First-principles data

According to DFT (LDA), BrF₃ (space group Cmc2₁, no. 36) (ε_[001] = +1%, uniaxial) has an electron effective mass m* of 1.40 mₑ.
At the MS2 level, W₄CoP (space group P4/mcc, no. 124) (remark: doubtful: it includes the strain energy of another functional's geometry) shows a formation energy from the elements of -0.08 eV atom⁻¹.
At the DFT-r2SCAN level, cubic SrTiO₃ (space group Pm3̄m, no. 221) shows a formation energy from the elements of -3.46 eV atom⁻¹. In experiments on it, the formation enthalpy is -400.9 kcal/mol (298 K).
At the DFT-PBEsol level, GeSi3 (space group C2) (remark: doubtful) shows a density of electronic states g(E) within roughly 0.2 eV on either side of the Fermi level of 0.099 states/eV per atom.
According to DFT-PBE, Ag8SnSe6 (space group Pmn21) (+3% biaxial strain in the (001) plane) has a lattice parameter a of 8.346 angstrom, a unit-cell parameter b of 8.165 angstrom, a c-axis length of 10.78 angstrom, a mass density of 6.581 g/cc, a mean distance to the closest neighbouring atom of 2.618 angstrom and a minimum first-shell coordination distance d_min of Se of 2.561 angstrom. Measurements on Ag8SnSe6 (β', Pmn21) find a = 11.07 Å (298 K, on the paper's own axes). Measurements on unstrained Ag8SnSe6 (orthorhombic, Pmn21) find a density of 7.072 g/cm³ (calculated from lattice parameters, X-ray).
According to DFT-r2SCAN, Ca₄HfN₄ (space group P1̄, no. 2) (-2% (100) biaxial strain) has a longest N–X distance (X = first-shell neighbor) of 2.085 angstrom and an ε_zz (z normal to the (100) plane) of 1.815 %.
According to DFT (LDA), Cu₄In₃GaO₈ (space group P2/m, no. 10) (remark: doubtful: the gap is so narrow that the bands may be inverted) has a directional harmonic mean hole mass ⟨1/m_h*⟩⁻¹ of 1.401 mₑ.
At the DFT-PBE level, GaBAsSb (space group R3m, no. 160) (remark: without LO-TO splitting) shows an ω_max(Γ) of 590 cm^-1.